Compound, System, Functional, Remark, Result
w-aluminium nitride, "carbon-oxygen pair (C_N–O_N), charge +1, spin 1/2, about C1 symmetry, nucleus: Al with 3 N at 1.86 to 1.89 Å and 1 C at 2.04 Å, 2.04 Å from the atom with the most spin", DD-PBE0 on HSE06 geometries, the isotropic part lacks core polarization, isotropic ²⁷Al hyperfine coupling a 50.0 MHz; axial ²⁷Al hyperfine coupling b (A∥ = a + 2b) 18.6 MHz
Mg4 cluster adsorbed on clean RuO2(110), -, GGA-PBEsol, "the slab's magnetism may be an artefact; the same calculation in r2SCAN+rVV10 missed its lab check; reactions weren't searched for, so a lower one may exist", "energy of a form that breaks surface bonds, relative to the lowest intact form -0.80 eV"
wurtzite gallium mononitride, "lithium-scandium pair (Li_Ga–Sc_Ga), charge -1, spin 1/2, about C1 symmetry, nucleus: Sc with 4 N at 1.99 to 2.11 Å, part of the defect, 4.65 Å from the atom with the most spin", r2SCAN on HSE06 geometries, transition-metal guests' couplings missed their lab check, isotropic ⁴⁵Sc hyperfine coupling a 1.51 MHz; axial ⁴⁵Sc hyperfine coupling b (A∥ = a + 2b) 1.12 MHz
CH2C(C)CH* dissociating to CH2CC* + CH* on Al/Cu-terminated θ-CuAl2 (101), -, RPBE//rev-vdW-DF2, -, activation barrier from the adsorbed reactant 1.46 eV
amorphous ternary oxide containing indium and gallium in a mole ratio of 2 to 1, "In atom (bonded to 6 O; to 5 O without the defect; 3.57 Å from the defect) at an O vacancy with one H 2.8 Å away (charge -1; as H on metal; the missing O was bonded to 2 In and 2 Ga; the metals nearest to the vacant site are In at 1.8 Å, Ga at 1.9 Å, In at 2.2 Å, Ga at 2.5 Å and Ga at 3.6 Å)", r²SCAN, "such values missed their lab check, which had only other elements; a learned potential made the glass; metals trap two of the electrons, and in HSE06 such forms are almost never as stable as charge +1; includes a lasting rearrangement of the glass", quadrupole coupling C_Q of ¹¹⁵In -173 MHz; field-gradient asymmetry η 0.57
α-cristobalite SiO2(101) surface with a single-silanol density of 4.9 nm⁻², "reaction O-Cu(hfac)* + H2O → O-Cu(OH)* + Hhfac (co-reactant's ligand exchange; following O-H* + Cu(hfac)2 → O-Cu(hfac)* + Hhfac; the grafted Cu is bonded to one O of the surface), periodic surface cell, 1.63 nm²", rev-vdW-DF2//r2SCAN+rVV10, r2SCAN+rVV10 missed its lab check on barriers; a higher saddle may lie on the way, "activation barrier (from the adsorbed state) 1.29 eV; transition-state energy (relative to the separated reactants) 0.48 eV; reverse barrier (from the adsorbed products) 0.04 eV; overall barrier (largest rise from any state to a later one, desorption included) 1.63 eV"
the gas-phase ligand exchange TiBr4 + In(CH3)3 → Ti(CH3)Br3 + In(CH3)2Br, -, PW6B95-D3(BJ)//ωB97X-D3(BJ), not checked against measurements, reaction enthalpy at 298 K -20.0 kJ/mol
monoclinic (P21/c) HfO2 with La on 6.25% of the cation sites and compensating vacancies on 1.56% of the O sites, "clamped to the polar phase's (111) plane at +1% biaxial strain, in its own lowest orientation, one quasi-random Hf30La2O63 cell", LDA, not checked against measurements, energy relative to the polar Pca21 film 30.4 meV per formula unit
amorphous ternary oxide containing indium and zinc in a mole ratio of 5 to 1, "O atom (bonded to 3 In; 3.46 Å from the defect) at interstitial H (charge -1; as a hydroxyl; nearest metals Zn at 2.3 Å, Zn at 2.6 Å, In at 2.7 Å, In at 2.7 Å and In at 3.0 Å)", r²SCAN, "not checked against measurements; a learned potential made the glass; it may ionize in a larger cell; metals trap two of the electrons, and in HSE06 such forms are almost never as stable as charge +1; includes a lasting rearrangement of the glass; without the cell's charged background, about 0.2 eV higher per unit of positive charge; with the core hole its sign may differ", initial-state O 1s binding-energy shift (relative to its element's mean in the defect-free film) 0.11 eV; initial-state O 1s binding-energy shift (relative to the same atom without the defect) 0.04 eV
reaction Ni(Me-amd)2* → Ni(Me-amd)* + Me-amd* on Ni(111), "Me-amd: N,N'-dimethylacetamidinate", optB88-vdW//rev-vdW-DF2, this method puts whole depositions too far uphill, reaction energy (each species adsorbed separately) 0.16 eV
antiferrodistortive strontium titanium trioxide, "rhenium incorporated on the titanium sublattice (Re_Ti), charge +2, spin 1/2, about C1 symmetry, nucleus: O with 1 Re at 1.91 Å, 1 Ti at 2.09 Å and 2 Sr at 2.73 Å, 1.91 Å from the atom with the most spin, mean of 2 alike", r2SCAN on HSE06 geometries, some of the distortion may be the host's own; in a test radical the isotropic part was over 25% off the all-electron value, isotropic ¹⁷O hyperfine coupling a -8.92 MHz; axial ¹⁷O hyperfine coupling b (A∥ = a + 2b) -12.1 MHz
ReF5⁻ formation by electron attachment to gas-phase ReOF5 with loss of a neutral oxygen atom, -, CCSD(T)//ωB97X-D3(BJ), not checked against measurements; a large triples correction, thermochemical threshold energy at 0 K 1.63 eV